Simulation summary

At the DFT (PBE) level, Nb1 Rh1 (P4/mmm) shows a density of states within about 0.2 eV of the Fermi level of 0.808 states/eV per atom, a mean Fermi velocity of 6.205 10⁵ m/s, a Drude plasma energy (mean over directions) of 7.710 eV, a Drude plasma energy (in the basal plane) of 7.659 eV, a Drude plasma energy (along c) of 7.812 eV and a resistivity times mean free path, ρλ (mean over directions) of 5.632 10⁻¹⁶ Ω m².

At the DFT (PBEsol) level, hcp Cd shows a density of states within about 0.2 eV of the Fermi level of 0.223 states/eV per atom.

At the DFT (PBEsol) level, NbGa3 (I4/mmm) (-0.75% biaxial strain in the (001) plane) shows a density of states within about 0.2 eV of the Fermi level of 0.161 states/eV per atom, a mean Fermi velocity of 3.609 10⁵ m/s, a Drude plasma energy (mean over directions) of 2.340 eV, a Drude plasma energy (in the basal plane) of 2.229 eV, a Drude plasma energy (along c) of 2.547 eV and a resistivity times mean free path, ρλ (mean over directions) of 44.86 10⁻¹⁶ Ω m².

According to AM05, rock-salt TiC (Fm-3m) (P = 3 GPa) has a density of states within about 0.2 eV of the Fermi level of 0.150 states/eV per atom, a mean Fermi velocity of 5.579 10⁵ m/s, a Drude plasma energy (mean over directions) of 3.568 eV and a resistivity times mean free path, ρλ (mean over directions) of 23.94 10⁻¹⁶ Ω m².